Within RPBE, NaScSe2O6 [Pnma, #62] is found to have a formation energy of -1.6 eV per atom.

Ti4BaO9 [Pmmn, #59] was studied in revPBE, where its formation energy equals -2.9 eV per atom.

rock-salt MgS [Fm-3m] was studied in r2SCAN-L, where its formation energy equals -1.6 eV per atom. In the lab, MgS (Fm-3m) shows a formation enthalpy of -346 kJ/mol (rock salt).

W2ZrO8 [P2_13, #198] was studied in r2SCAN, where its formation energy equals -2.6 eV per atom.

Tl2TeBr6 [P4/mnc, #128] was studied in r2SCAN+rVV10, corrected for spin-orbit coupling, where its formation energy equals -0.6 eV per atom.

SrLiBO3 [P2_1/c, #14] was studied in rVV10, where its formation energy equals -2.8 eV per atom.

Within optB88-vdW, Sn3MgCs2Se8 [P2_12_12_1, #19] is found to have a formation energy of -0.8 eV per atom.

perovskite KMgF3 [Pm-3m] was studied in MS2, where its formation energy equals -3.3 eV per atom.

Within LDA, hexagonal InYO3 [P6_3cm, #185] is found to have a formation energy of -2.9 eV per atom.

monoclinic CdSiO3 was studied in RPBE, where its formation energy equals -2.0 eV per atom. As measured, CdSiO3 (P21/c) has a formation enthalpy of -1189 kJ/mol (monoclinic, 298 K).

rock-salt ZrC [Fm-3m, #225] was studied in r2SCAN, where its formation energy equals -1.0 eV per atom. As measured, ZrC (Fm-3m) has a formation enthalpy of -48.5 kcal/mol, or -1.05 eV/atom (298 K).

Within PBE0, FeK2Ge3Se8 [P2_1, #4] is found to have a formation energy of -0.7 eV per atom.